gas-phase dissociation CH2C≡CH⁺ → CHCCH + H⁺, parent molecule: propargyl radical by ωB97M-V//ωB97X-D3(BJ) (remark: not checked against measurements) → E_diss at 0 K 8.91 eV
dissociation of gaseous SiCl(OSiH3)⁻ into SiCl⁻ and SiH3O by ωB97M-V//ωB97X-D3(BJ) (remark: not checked against measurements) → E_diss at 0 K 4.99 eV
the gas-phase dissociation VOCl3⁻ → VOCl2 + Cl⁻ by ωB97M-V//ωB97X-D3(BJ) (remark: not checked against measurements; unsure, as CCSD(T) disagrees) → E_diss at 0 K 3.24 eV
the gas-phase dissociation SiH2(iPr)⁻ → SiH2⁻ + iPr by ωB97M-V//ωB97X-D3(BJ) (remark: not checked against measurements) → E_diss at 0 K 2.66 eV
gas-phase dissociation BH3(CO)⁺ (rearranged) → BH3⁺ + CO by ωB97M-V//ωB97X-D3(BJ) (remark: not checked against measurements) → E_diss at 0 K 2.37 eV
gas-phase dissociation tBu-dad⁺ → (CH3)3CNCHCNC(CH3)3 + H⁺, parent molecule: 1,4-di-tert-butyl-1,4-diazabutadiene by ωB97M-V//ωB97X-D3(BJ) (remark: not checked against measurements; the ion is at best metastable) → E_diss at 0 K 9.10 eV
AsS + S⁺ dissociation channel of the isolated, rearranged AsS2⁺ ion by ωB97M-V//ωB97X-D3(BJ) (remark: not checked against measurements) → E_diss at 0 K 5.20 eV
gas-phase dissociation Ru(EtCp)Me(CO)2⁺ → Ru(EtCp)(CO)2⁺ (rearranged) + CH3 by ωB97M-V//ωB97X-D3(BJ) (remark: not checked against measurements) → E_diss at 0 K 1.32 eV
gas-phase dissociation Ir(Me-amd)(C2H4)2⁻ → Ir(C2H4)2 + Me-amd⁻, Me-amd: N,N'-dimethylacetamidinato by ωB97M-V//ωB97X-D3(BJ) (remark: not checked against measurements) → E_diss at 0 K 1.73 eV
gas-phase dissociation GaCl2(NEt2)⁺ → GaCl(NEt2)⁺ + Cl by ωB97M-V//ωB97X-D3(BJ) (remark: not checked against measurements) → E_diss at 0 K 2.95 eV
gas-phase dissociation MoCpH⁺ → MoH + Cp⁺ by ωB97M-V//ωB97X-D3(BJ) (remark: not checked against measurements) → E_diss at 0 K 5.12 eV
gas-phase reaction GeHF2Cl⁻ → GeHFCl + F⁻ by ωB97M-V//ωB97X-D3(BJ) (remark: not checked against measurements) → E_diss at 0 K 3.03 eV